Calculations on B1 PbSe (001) (6.2 Å thick film) with r²SCAN yield a γ_surf of 0.17 J/m^2.

With SevenNet-l3i5 (machine-learned potential), we obtain for HfTiO4 [C2/m] a volume per atom of 13.5 Å³/atom.

With PBE+D3(BJ), we obtain for a 2D sheet of InTe [P6_3/mmc] (number of layers: 2) an ionization potential of 5.05 eV.

With GGA-PBE, we obtain for Ge_i^{0} in ScInSiGeO7 [P1] (periodic cell with 33 atoms) a computed largest energy gap near the Fermi level of 1.988 eV and a computed energy gap between occupied and unoccupied states of 1.988 eV.

With DFT-LDA, we obtain for ZnWO4 (001) [P2/c] (9.9 Å thick film) an electron affinity χ of 5.07 eV.

With PET-OMat-S (machine-learned potential), we obtain for ZrTiO4 (001) [P2/c] (5.2 Å thick film) a γ_surf of 0.96 J/m^2.

Calculations on PbZrS3 (010) [Pnma] (3.7 Å thick film) with HSE06@PBE yield a computed minimum vertical band gap of 3.307 eV.

With DFT-LDA, we obtain for Mg_Ga in Al3GaN4 [Pm-3m] (1 of 4 replaced) (remark: doubtful: it includes the strain energy of another functional's geometry) an energy of substitution of -0.24 eV.

Calculations on a neutral Ru vacancy in MoRu [P-6m2] (under +1.2% of biaxial strain in the (0001) plane, 36-atom cell, Mo-rich) with PET-OMat-S (machine-learned potential) yield an energy of formation of 2.73 eV.

Calculations on BaSnO2 [P2_1/c] with HSE06@PBE yield a computed band gap E_g of 2.17 eV.

Calculations on Vac_Ge^{0} (site 2 of 2) in Ti4Pt4Ge3Si [Amm2] (24-atom host supercell, chemical potentials taken from the elemental phases) with GGA-PBEsol yield an energy of formation of 4.05 eV.

With GGA-PBEsol, we obtain for AuCu3Sn4 (10-10) [P-3m1] (7.2 Å thick film) a mean NN distance of 2.567 Å, a slab thickness between the outermost nuclei of 5.717 Å and a minimum interatomic distance of 2.465 Å.

Calculations on Ba2SrCaZr4O12 [I4/mmm] with SevenNet-0 (machine-learned potential) yield a volume per atom of 15.0 Å³/atom.

Calculations on Hg_Se^{0} in HgZnSeTe [R3m] (periodic cell with 28 atoms) with HSE (remark: doubtful: the step to a band edge, which was taken from another method's bands, may not hold here) yield a computed largest energy gap near the Fermi level of 1.280 eV and a computed energy gap between occupied and unoccupied states of 0.000 eV.

Calculations on Zn_Al in Cu3Al [P2_1/m] (with 25% zinc) with GGA-PBE yield a near-Fermi-level density of states (DOS, window half-width ≈ 0.4 eV) of 0.257 states/eV per atom.

With rev-vdW-DF2, we obtain for Ge3SSeTe (010) [Cm] (8.0 Å thick film) an electron affinity χ of 4.38 eV.